Computed values

Sc₃Ni₃LiZn₂Al₃ (Imm2) was studied in vdW-DF2, where its density of electronic states g(E) within roughly 0.4 eV on either side of the Fermi level equals 0.570 states/eV per atom and its ΔH_mix relative to ScNiZnAl (F-43m) and ScNiLiAl (F-43m) equals -5.793 meV per atom.
A nanosheet of Mo₂Se₃Te (P2/m) (1L) was studied in rev-vdW-DF2, where its E_f equals -0.48 eV atom⁻¹.
Within MS-PBEl, a sheet of Hf2TaS5Te (Cm) (1 layer) (remark: doubtful: it includes the strain energy of another functional's geometry) is found to have an E_f of -1.23 eV atom⁻¹.
Within r2SCAN meta-GGA, the (11-20) SrIn₂N₂ surface (P6₃/mmc) (slab thickness = 5.2 Å) is found to have a surface formation energy of 1.28 J/m^2.
Within HSE06 hybrid DFT, neutral interstitial vanadium in V₂NbMoTe₈ (Pmm2) (24 atoms per supercell) (remark: doubtful) is found to have a cell spin magnetic moment of 1.162 μ_B and a largest atomic spin magnetic moment of 2.028 μ_B.
Within r²SCAN+SOC, a neutral Te interstitial in Ca6LaTe8 (I4/mmm) (30-atom cell, from the pure elements) (remark: doubtful: it includes the strain energy of another functional's geometry) is found to have a formation energy E_f of 0.72 eV.
Within TM, the (100) surface of Co3Ni (Pmmn) (11.9 Å film) (remark: doubtful: it includes the strain energy of another functional's geometry) is found to have a surface formation energy of 2.77 J/m^2.
Within HSE06 hybrid DFT, the (010) YWN₃ surface (Ama2) (slab thickness = 14.5 Å) is found to have a surface formation energy of 1.00 J/m^2.
Within r2SCAN meta-GGA, nickel at the ruthenium position (site 1 of 3) in Sc₆Ru₅Fe (C2/m) (1-in-10 replacement) is found to have a density of electronic states g(E) within roughly 0.4 eV on either side of the Fermi level of 0.582 states/eV per atom, a DOS spin polarization near EF of -16.39 % and a largest atomic spin magnetic moment of 2.800 μ_B.
The (001) surface of SrAg2GeS4 (I222) (3.8 Å film) was studied in HISS+SOC, where its calculated direct band gap equals 3.377 eV.
Within r²SCAN+D3(BJ), the neutral indium vacancy (6-fold site) in Au₃In₄ (C2/m) (28 atoms per supercell) is found to have a density of electronic states g(E) within roughly 0.4 eV on either side of the Fermi level of 0.381 states/eV per atom.
Beryllium at the aluminum position (site 2 of 4) in Al₇P₂As₅ (I-4m2) (1-in-14 replacement) was studied in MACE-MPA-0 (machine-learned potential), where its substitution energy E_sub equals 0.98 eV.